Simulation summary

- gaseous CCl2Br2, name: dibromodichloromethane: ωB97X-D3(BJ) Hirshfeld charge on C 0.00 e, q_Hirshfeld per Cl atom -0.01 e, q_Hirshfeld per Br atom 0.01 e
- gaseous CF3I⁻, doublet, anion of: trifluoroiodomethane: ωB97X-D3(BJ) Hirshfeld charge on C 0.06 e, q_Hirshfeld per F atom -0.14 e, Hirshfeld charge on I -0.62 e, unpaired spin population on carbon from Hirshfeld analysis 0.47, Hirshfeld spin population ρ_spin of each F 0.05, unpaired spin population on iodine from Hirshfeld analysis 0.37
- gaseous CClI2, name: chlorodiiodomethyl radical: ωB97X-D3(BJ) Hirshfeld charge on C -0.13 e, Hirshfeld charge on Cl 0.01 e, q_Hirshfeld per I atom 0.06 e, unpaired spin population on carbon from Hirshfeld analysis 0.61, unpaired spin population on chlorine from Hirshfeld analysis 0.15, Hirshfeld spin population ρ_spin of each I 0.12
- gaseous CFClBr⁺, singlet, cation of: bromochlorofluoromethyl radical: ωB97X-D3(BJ) Hirshfeld charge on C 0.23 e, Hirshfeld charge on F 0.08 e, Hirshfeld charge on Cl 0.31 e, Hirshfeld charge on Br 0.37 e
- gaseous CH2F⁻, singlet, anion of: fluoromethyl radical: ωB97X-D3(BJ) Hirshfeld charge on C -0.56 e, q_Hirshfeld per H atom -0.07 e, Hirshfeld charge on F -0.30 e
- gaseous CHBr⁺, doublet, cation of: bromomethylene: ωB97X-D3(BJ) Hirshfeld charge on C 0.25 e, Hirshfeld charge on H 0.18 e, Hirshfeld charge on Br 0.58 e, unpaired spin population on carbon from Hirshfeld analysis 0.72, unpaired spin population on hydrogen from Hirshfeld analysis 0.06, unpaired spin population on bromine from Hirshfeld analysis 0.22
- gaseous CHI2, name: diiodomethyl radical: ωB97X-D3(BJ) Hirshfeld charge on C -0.16 e, Hirshfeld charge on H 0.06 e, q_Hirshfeld per I atom 0.05 e, unpaired spin population on carbon from Hirshfeld analysis 0.66, unpaired spin population on hydrogen from Hirshfeld analysis 0.04, Hirshfeld spin population ρ_spin of each I 0.15
- gaseous CI3⁺, singlet, cation of: triiodomethyl radical: ωB97X-D3(BJ) Hirshfeld charge on C -0.06 e, q_Hirshfeld per I atom 0.35 e
- gaseous CClBrI2, name: bromochlorodiiodomethane: ωB97X-D3(BJ) Hirshfeld charge on C -0.07 e, Hirshfeld charge on Cl -0.01 e, Hirshfeld charge on Br 0.00 e, q_Hirshfeld per I atom 0.04 e
- gaseous CFCl2Br⁻, doublet, anion of: bromodichlorofluoromethane: ωB97X-D3(BJ) Hirshfeld charge on C -0.02 e, Hirshfeld charge on F -0.11 e, q_Hirshfeld per Cl atom -0.12 e, Hirshfeld charge on Br -0.62 e, unpaired spin population on carbon from Hirshfeld analysis 0.47, unpaired spin population on fluorine from Hirshfeld analysis 0.05
- gaseous CH2I2⁻, doublet, in loosely held pieces, anion of: diiodomethane: ωB97X-D3(BJ) Hirshfeld charge on C -0.16 e, q_Hirshfeld per H atom 0.04 e, minimum Hirshfeld atomic charge q(I) -0.87 e, highest Hirshfeld charge on any I atom -0.05 e, unpaired spin population on carbon from Hirshfeld analysis 0.75, Hirshfeld spin population ρ_spin of each H 0.05
- gaseous CF2Cl2⁺, doublet, cation of: dichlorodifluoromethane: ωB97X-D3(BJ) Hirshfeld charge on C 0.25 e, q_Hirshfeld per F atom 0.03 e, q_Hirshfeld per Cl atom 0.35 e, unpaired spin population on carbon from Hirshfeld analysis 0.02, Hirshfeld spin population ρ_spin of each F 0.00, Hirshfeld spin population ρ_spin of each Cl 0.50
- gaseous CBr⁻, triplet, anion of: bromomethylidyne radical: ωB97X-D3(BJ) Hirshfeld charge on C -0.59 e, Hirshfeld charge on Br -0.41 e, unpaired spin population on carbon from Hirshfeld analysis 1.79, unpaired spin population on bromine from Hirshfeld analysis 0.21
- gaseous CF2, name: difluorocarbene: ωB97X-D3(BJ) Hirshfeld charge on C 0.08 e, q_Hirshfeld per F atom -0.04 e
- gaseous CHCl⁺, doublet, cation of: chloromethylene: ωB97X-D3(BJ) Hirshfeld charge on C 0.31 e, Hirshfeld charge on H 0.19 e, Hirshfeld charge on Cl 0.50 e, unpaired spin population on carbon from Hirshfeld analysis 0.71, unpaired spin population on hydrogen from Hirshfeld analysis 0.06, unpaired spin population on chlorine from Hirshfeld analysis 0.23
- gaseous CH3Cl⁺, doublet, cation of: chloromethane: ωB97X-D3(BJ) Hirshfeld charge on C 0.04 e, minimum Hirshfeld atomic charge q(H) 0.13 e, highest Hirshfeld charge on any H atom 0.15 e, Hirshfeld charge on Cl 0.56 e, unpaired spin population on carbon from Hirshfeld analysis 0.10, minimum H atomic spin population (Hirshfeld) 0.01
- gaseous CCl2⁺, doublet, cation of: dichloromethylene: ωB97X-D3(BJ) Hirshfeld charge on C 0.20 e, q_Hirshfeld per Cl atom 0.40 e, unpaired spin population on carbon from Hirshfeld analysis 0.63, Hirshfeld spin population ρ_spin of each Cl 0.19
- gaseous COCl2⁻, doublet, anion of: carbonyl chloride: ωB97X-D3(BJ) Hirshfeld charge on C 0.05 e, Hirshfeld charge on O -0.23 e, q_Hirshfeld per Cl atom -0.41 e, unpaired spin population on carbon from Hirshfeld analysis 0.37, unpaired spin population on oxygen from Hirshfeld analysis 0.01, Hirshfeld spin population ρ_spin of each Cl 0.31
- gaseous CHBr2⁺, singlet, cation of: dibromomethyl radical: ωB97X-D3(BJ) Hirshfeld charge on C 0.11 e, Hirshfeld charge on H 0.14 e, q_Hirshfeld per Br atom 0.38 e
- gaseous CFCl2I⁺, doublet, cation of: dichlorofluoroiodomethane: ωB97X-D3(BJ) Hirshfeld charge on C 0.11 e, Hirshfeld charge on F 0.00 e, minimum Hirshfeld atomic charge q(Cl) 0.13 e, highest Hirshfeld charge on any Cl atom 0.17 e, Hirshfeld charge on I 0.59 e, unpaired spin population on carbon from Hirshfeld analysis 0.01
- gaseous CH3Br, name: bromomethane: ωB97X-D3(BJ) Hirshfeld charge on C -0.10 e, q_Hirshfeld per H atom 0.06 e, Hirshfeld charge on Br -0.07 e
- gaseous CBr2I2⁻, doublet, anion of: dibromodiiodomethane: ωB97X-D3(BJ) Hirshfeld charge on C -0.16 e, q_Hirshfeld per Br atom -0.12 e, minimum Hirshfeld atomic charge q(I) -0.49 e, highest Hirshfeld charge on any I atom -0.12 e, unpaired spin population on carbon from Hirshfeld analysis 0.34, Hirshfeld spin population ρ_spin of each Br 0.06
- gaseous CFBr2I⁺, doublet, cation of: dibromofluoroiodomethane: ωB97X-D3(BJ) Hirshfeld charge on C 0.06 e, Hirshfeld charge on F -0.01 e, minimum Hirshfeld atomic charge q(Br) 0.16 e, highest Hirshfeld charge on any Br atom 0.27 e, Hirshfeld charge on I 0.51 e, unpaired spin population on carbon from Hirshfeld analysis 0.02
- gaseous COI2⁻, doublet, anion of: diiodooxocarbon: ωB97X-D3(BJ) Hirshfeld charge on C 0.03 e, Hirshfeld charge on O -0.19 e, q_Hirshfeld per I atom -0.42 e, unpaired spin population on carbon from Hirshfeld analysis 0.20, unpaired spin population on oxygen from Hirshfeld analysis -0.04, Hirshfeld spin population ρ_spin of each I 0.42
- gaseous COI2, name: diiodooxocarbon: ωB97X-D3(BJ) Hirshfeld charge on C 0.08 e, Hirshfeld charge on O -0.18 e, q_Hirshfeld per I atom 0.05 e
- gaseous CF2I2⁺, doublet, rearranged, cation of: difluorodiiodomethane: ωB97X-D3(BJ) Hirshfeld charge on C 0.14 e, q_Hirshfeld per F atom -0.01 e, q_Hirshfeld per I atom 0.43 e, unpaired spin population on carbon from Hirshfeld analysis 0.02, Hirshfeld spin population ρ_spin of each F 0.00, Hirshfeld spin population ρ_spin of each I 0.49
- gaseous CCl2Br2⁻, doublet, anion of: dibromodichloromethane: ωB97X-D3(BJ) Hirshfeld charge on C -0.10 e, q_Hirshfeld per Cl atom -0.10 e, minimum Hirshfeld atomic charge q(Br) -0.60 e, highest Hirshfeld charge on any Br atom -0.11 e, unpaired spin population on carbon from Hirshfeld analysis 0.46, Hirshfeld spin population ρ_spin of each Cl 0.07
- gaseous CHF2Cl⁺, doublet, cation of: chlorodifluoromethane: ωB97X-D3(BJ) Hirshfeld charge on C 0.37 e, Hirshfeld charge on H 0.16 e, q_Hirshfeld per F atom 0.09 e, Hirshfeld charge on Cl 0.29 e, unpaired spin population on carbon from Hirshfeld analysis 0.00, unpaired spin population on hydrogen from Hirshfeld analysis 0.00
- gaseous CH2Br2⁻, doublet, in loosely held pieces, anion of: dibromomethane: ωB97X-D3(BJ) Hirshfeld charge on C -0.14 e, q_Hirshfeld per H atom 0.04 e, minimum Hirshfeld atomic charge q(Br) -0.86 e, highest Hirshfeld charge on any Br atom -0.08 e, unpaired spin population on carbon from Hirshfeld analysis 0.75, Hirshfeld spin population ρ_spin of each H 0.04
- gaseous COF2, name: carbonyl fluoride: ωB97X-D3(BJ) Hirshfeld charge on C 0.32 e, Hirshfeld charge on O -0.23 e, q_Hirshfeld per F atom -0.04 e
- gaseous CFCl2⁺, singlet, cation of: dichlorofluoromethyl radical: ωB97X-D3(BJ) Hirshfeld charge on C 0.27 e, Hirshfeld charge on F 0.09 e, q_Hirshfeld per Cl atom 0.32 e
- gaseous CBr2I, name: dibromoiodomethyl radical: ωB97X-D3(BJ) Hirshfeld charge on C -0.12 e, q_Hirshfeld per Br atom 0.03 e, Hirshfeld charge on I 0.07 e, unpaired spin population on carbon from Hirshfeld analysis 0.61, Hirshfeld spin population ρ_spin of each Br 0.13, unpaired spin population on iodine from Hirshfeld analysis 0.12